With mBEEF, we obtain for Zr4RhAg intermetallic [Cmmm] (remark: doubtful: it includes the strain energy of another functional's geometry) a heat of formation of -0.37 eV/atom.
With LDA, we obtain for Sc2C (scandium carbide) [P-3m1] (remark: doubtful: it includes the strain energy of another functional's geometry) a heat of formation of -0.44 eV/atom.
With r²SCAN, we obtain for Ba2CI2NP [Cm] an average electron effective mass of 1.80 mₑ.
Calculations on ErPS4 [I41/amd] with TASK yield a largest local magnetic moment (spin contribution) of 2.738 μ_B.
Calculations on Co4Ag2AlSn intermetallic [P4/mmm] (periodic 2/2 multilayer) with r²SCAN (remark: doubtful: it relaxed to a cell whose proportions differ from the given one's by over 8%) yield an average DOS within approximately ±0.4 eV of the Fermi level of 0.579 states/eV per atom, a DOS spin polarization near EF of -39.76 %, a largest local magnetic moment (spin contribution) of 1.581 μ_B and a μ_orb of the most magnetic element of 0.081 μ_B.
With HSE03, we obtain for an ultrathin sheet of HNbS2 (parallel-stacked bilayer, S on top of H) a computed band-gap energy of 2.56 eV.
Calculations on FeReAu2Ga4 intermetallic [P2/m] (periodic 2/2 multilayer) with GGA-PBEsol yield an atomic volume of 15.2 Å3/atom.
Calculations on NbPd2Al [P63/mmc] with r²SCAN yield a heat of formation of -0.50 eV/atom.